Simulation summary

1. clean a-InGaZnO4 slab, surface In atom (bonded to 3 O, and to Ru of the adsorbate; 0.7 Å below the adsorbate-free surface's top heavy atom) beside intact adsorbed RuCp2, at a coverage of 0.86/nm²: r2SCAN+rVV10 (remark: one small patch, and a learned potential made the glass; a bond of the surface opens) shortest bond length In-O 2.01 Å, longest bond length In-O 2.09 Å, bond length In-Ru (to the adsorbate) 2.82 Å
2. wurtzite-structure Ga0.75Sc0.25N with 12.5% of its cation sites occupied by Gd, stress-free, Ga30Sc12Gd6N48 SQS supercell, one configuration: DFT (LDA) (remark: not checked against measurements) static permittivity perpendicular to c (at fixed strain) 11.61, static permittivity along c (at fixed strain) 15.66
3. Os (P63/mmc), O trapped at a vacancy, O next to 3 Os, including the vacancy's formation, O taken from H2O with release of H2: PBEsol on rescaled r2SCAN geometries (remark: not checked against measurements) solution energy (without zero-point energy) 5.04 eV, solution energy (with zero-point energy from r2SCAN) 4.84 eV
4. initially bare Pd(110), after adsorbing 9.3 Cl per nm², 0.86 nm² cell: RPBE//r2SCAN+rVV10 (remark: a rebuilt layer, which a real surface needn't reach; its electronic state is in doubt; r2SCAN+rVV10 missed its lab check on level shifts; r2SCAN+rVV10's magnetism here may be an artefact) work function 5.78 eV, change in work function from the unmodified surface 1.23 eV
5. slab model of the monoclinic Hf0.5Zr0.5O2 (-111) surface (P21/c, free-standing, 6 cation layers), Hf and Zr in alternate planes, bare, doped with 2 La for Hf and 1 O vacancy per 44 Å² cell, dopants in the outermost cation layer: one-shot HSE06 on r2SCAN+rVV10 orbitals and geometries (remark: not checked against measurements; the k-mesh can miss a band edge) ionisation energy (face near the dopants) 5.98 eV, ionisation energy (far face) 7.59 eV, electron affinity (face near the dopants) 1.05 eV, electron affinity (far face) 2.66 eV, computed band gap (counting any surface states) 4.93 eV
6. amorphous Al2O3 with 7.2 OH groups/nm², Al atom (bonded to 3 Cl, and to O of the surface) of intact adsorbed AlCl3, at a coverage of 0.90/nm²: r2SCAN on r2SCAN+rVV10 geometries (remark: one small patch, and a learned potential made the glass; the surface is metastable, as it has a lower form; a bond of the surface opens) Bader charge of Al (ground state) 2.41 e, Bader charge of Al (with the core hole, counting its charge) 2.66 e, adsorbate's gain of Bader electrons with the core hole (which overstates the charge transfer) 0.16
7. amorphous HfO2 with 6.7 OH groups/nm², Cl atom (bonded to B; accepting an H bond from O; one of 2 alike) of intact adsorbed BCl3, at a coverage of 0.84/nm²: HSE06 ΔSCF on r2SCAN+rVV10 geometries (remark: its lab check passed, but had no case like this; one small patch, and a learned potential made the glass; a bond of the surface opens) core-level Cl 2p3/2 binding energy (from the vacuum level of the adsorbate-free surface, calibrated to one measured line) 203.98 eV
8. bare C54-TiSi2(001), Si atom (in SiH3; bonded to 3 H, and to Si and Ti of the surface) of reacted Si2H6 (split into 2 × SiH3 (on Si and Ti)), coverage 0.64 per nm²: r2SCAN ΔSCF on r2SCAN+rVV10 geometries (remark: not checked against measurements; the thin slab distorts; the surface is metastable, as it has a lower form; other products may be lower) core-level Si 2p3/2 binding-energy shift (relative to Si bonded to 3 H and Si in gaseous Si2H6, after adding the adsorbate-free surface's work function) -2.76 eV, initial-state part of the Si 2p3/2 shift (relative to Si bonded to 3 H and Si in gaseous Si2H6, after adding the adsorbate-free surface's work function) 0.21 eV, final-state (screening) part of the Si 2p3/2 shift (relative to Si bonded to 3 H and Si in gaseous Si2H6, after adding the adsorbate-free surface's work function) -2.97 eV
9. AlMe2(OiPr) adsorbed on Si0.5Ge0.5(100)-(2×1), with one H on each dimer atom, molecular adsorbate, areal density 0.82 nm⁻²: r2SCAN+rVV10 (remark: one random arrangement of the alloy; at best metastable, as a reacted form is lower in r2SCAN+rVV10) shortest bond from adsorbate Al to surface H 2.04 Å, largest change in Al-C bond length on adsorption 0.012 Å, largest change in Al-O bond length on adsorption 0.011 Å
10. CH3CHCH2 adsorbed on W(110): detailed balance with unit sticking on RPBE//rev-vdW-DF2 (remark: the same calculation in rev-vdW-DF2 missed its lab check on binding energies) log10 of the desorption rate constant in s⁻¹ (200 °C) 8.7, log10 of the desorption rate constant in s⁻¹ (300 °C) 10.3, log10 of the desorption rate constant in s⁻¹ (400 °C) 11.4
11. [In(NH2OH)(H2O)5]³⁺(aq), octahedral, singlet, ligand bound by 1 O on N, protonated at amine N; ligand, in any protonation state: hydroxylamine: B3LYP-D4/C-PCM with no outer waters O-H bond length of the most positive H 0.974 Å, zero-point energy 440.8 kJ/mol, coordination number of In 6
12. w-AlN, As-on-N substitution (AsN), charge +3, spin 1/2, about C1 symmetry, nucleus: Al with 4 N at 1.86 to 1.91 Å, 4.97 Å from the atom with the most spin: r2SCAN on HSE06 geometries (remark: the isotropic part lacks core polarization) isotropic ²⁷Al hyperfine coupling a 10.5 MHz, axial ²⁷Al hyperfine coupling b (A∥ = a + 2b) 2.19 MHz
13. m-ZrO2, Hg-on-Zr substitution (HgZr), net spin moment: 1 μB for charge +1, 0 μB for charge 0, metastable defect configuration for charge +1: HISS (remark: such values missed their lab check) vertical emission energy if radiative (electron capture at charge +1) 3.68 eV, vertical photoionization energy (electron release from charge 0) 5.80 eV
14. reaction Ir(Me-amd)(CO)2(g) → Ir(s) + CH3NC(CH3)NCH2(g) + 2 CO(g) + 1/2 H2(g), Me-amd: N,N'-dimethylacetamidinate: rev-vdW-DF2 (remark: this method missed its lab check, putting depositions too far uphill) electronic reaction energy 2.55 eV, reaction free energy with each gas at 1 bar (200 °C) 0.64 eV, reaction free energy with each gas at 1 bar (300 °C) 0.30 eV, reaction free energy with each gas at 1 bar (400 °C) -0.04 eV
15. bare Ru(0001), F atom (bonded to C, and to Ru of the surface) of intact adsorbed CF2, coverage 0.99 per nm²: RPBE ΔSCF on r2SCAN+rVV10 geometries (remark: not checked against measurements) core-level F 1s binding-energy shift (relative to F bonded to C in gaseous CF2, after adding the adsorbate-free surface's work function) -5.41 eV
16. V_O in amorphous In-Ga-Zn-O (In:Ga:Zn = 1:1:4 at. ratio), mean over 5 sites with 4 Zn around the O site, Fermi level at the conduction band minimum, against ½O2: DFT-HSE06 (remark: a learned potential made the glass; not checked against measurements; some of its traps are shallow in r2SCAN, and may ionise in a larger cell) formation energy (charge 0) 3.69 eV
17. wurtzite-structure Al0.75Sc0.25N with 16.7% of its cation sites occupied by Ga, stress-free, Al28Sc12Ga8N48 SQS supercell, one configuration: DFT-r2SCAN (remark: the same calculation in r2SCAN+rVV10 missed its lab check) electromechanical coupling kt² 11.9 %
18. WZ Ga0.67Sc0.33N(0001) between Mo-terminated MoN(0001) plates with no voltage across them, 8 cation planes thick, ordered alloy with zigzag chains of the rarer cation, NiAs-type MoN strained to fit the film, single domain, planes counted from the interface that the polarization points away from: r2SCAN+rVV10 (remark: not checked against measurements; an interface reacted) density of states at the Fermi level in cation plane 1 0.099 per eV per cation, density of states at the Fermi level in cation plane 2 0.020 per eV per cation, density of states at the Fermi level in cation plane 3 0.0029 per eV per cation, density of states at the Fermi level in cation plane 4 0.00065 per eV per cation, density of states at the Fermi level in cation plane 5 0.00030 per eV per cation, density of states at the Fermi level in cation plane 6 0.0014 per eV per cation
19. P21/c monoclinic phase of HfO2 with Ga dopants on 9.38% of cation sites and P co-dopants on 9.38%, stress-free, Hf26Ga3P3O64 SQS supercell, one configuration: r2SCAN+rVV10 (remark: not checked against measurements) mean optical permittivity 4.32
20. gaseous NbBr2, name: niobium dibromide: ωB97M-V without VV10//ωB97X-D3(BJ) (remark: not checked against measurements) mean static electronic polarizability 13.4 Å³
21. the gas-phase dissociative electron attachment e⁻ + SnMe3(NC4H8) → SnMe3 + NC4H8⁻, ligand: pyrrolidino: B2GP-PLYP-D3(BJ)//ωB97X-D3(BJ) (remark: not checked against measurements) thermochemical threshold energy at 0 K 2.22 eV
22. ligand-to-surface H transfer converting Ti(CH3CH(CH2)CH3)I3* to Ti(CH3C(CH2)CH3)I3* + H* on Al3Ti(110) (Al-terminated): harmonic transition-state theory on optB88-vdW//rev-vdW-DF2 (remark: the same calculation in rev-vdW-DF2 missed its lab check on barriers; further bonds break past the saddle) log10 of the forward rate constant in s⁻¹ (200 °C) 2.4, log10 of the forward rate constant in s⁻¹ (300 °C) 4.4, log10 of the forward rate constant in s⁻¹ (400 °C) 5.7, log10 of the backward rate constant in s⁻¹ (300 °C, per site at unit coverages) 7.5
23. gas-phase dissociation InMeF2⁺ → InF2 + CH3⁺: ωB97M-V//ωB97X-D3(BJ) (remark: not checked against measurements) dissociation energy at 0 K 1.95 eV
24. amorphous SiO2 with 4.1 OH/nm², reaction O-H* + Ru(EtCp)2 → O-Ru(EtCp)* + EtCpH (Ru(EtCp)2 = bis(ethylcyclopentadienyl)ruthenium) at a full inhibitor layer of CF3COOH (bound by CF3COOH + OH* → C2O2F3* + H2O; 3.4 per nm²), 1.45 nm² supercell: r2SCAN+rVV10 (remark: not checked against measurements; one patch of a glass that a learned potential made; the separated products may be too high; the slab has a lower form) reaction energy (from the separated reactants to the separated products) 2.22 eV
25. tetragonal (P42/nmc) ZrO2 with Y on 6.25% of the cation sites and compensating vacancies on 1.56% of the O sites, clamped to the polar phase's (111) plane at -3% biaxial strain, in its own lowest orientation, one quasi-random Zr30Y2O63 cell: r2SCAN+rVV10 (remark: not checked against measurements; the tetragonal cell is distorted, and is tetragonal only on average) mean optical permittivity 4.97
26. polar orthorhombic (Pca21) ZrO2 with Sr on 3.12% of the cation sites and compensating vacancies on 1.56% of the O sites, (001) film at -3% biaxial strain, one quasi-random Zr31SrO63 cell, lowest unconstrained path found for polarization reversal in 32 formula units: r2SCAN+rVV10 (remark: not checked against measurements; the path passes a structure below both polar states) switching barrier 21.2 meV per formula unit
27. wurtzite GaN (P63mc), Pb on Ga's site, charge +1: DFT-HSE06 (remark: from a small supercell, whose images affect the defect strongly) on-site force constant of Pb (softest direction) 22.3 eV/Å², on-site force constant of Pb (intermediate direction) 23.7 eV/Å², on-site force constant of Pb (stiffest direction) 23.7 eV/Å²
28. CCCCC* dissociation into CCCC* and C* on the Al/Ni-terminated NiAl(110) surface: rev-vdW-DF2 (remark: not checked against measurements) reaction energy (each species adsorbed separately) 0.47 eV
29. gas-phase dissociative electron attachment e⁻ + LaEtCl2 → LaCl2⁻ + C2H5: ωB97M-V//ωB97X-D3(BJ) (remark: not checked against measurements) thermochemical threshold energy at 0 K 1.53 eV
30. elementary step CH3Cl* → CH3* + Cl* on β-Mo2N(001) (Mo/N termination): optB88-vdW//rev-vdW-DF2 (remark: the same calculation in rev-vdW-DF2 missed its lab check) activation barrier from the adsorbed reactant 0.43 eV, energy of the transition state relative to the gas-phase reactant -0.38 eV
31. the Σ11 (332)[1-10] symmetric tilt grain boundary in fcc Rh: DFT-r2SCAN radius of the largest interstitial hole, to the nearest nucleus 2.16 Å
32. surface dissociation step HCN* + * → CH* + N* on Al/Ir-terminated IrAl(110): harmonic transition-state theory on rev-vdW-DF2 (remark: this method missed its lab check on barriers) log10 of the forward rate constant in s⁻¹ (200 °C) -1.6, log10 of the forward rate constant in s⁻¹ (300 °C) 0.9, log10 of the forward rate constant in s⁻¹ (400 °C) 2.7, log10 of the backward rate constant in s⁻¹ (300 °C, per site at unit coverages) 3.8, log10 of the reaction probability per collision from the gas (300 °C) -5.3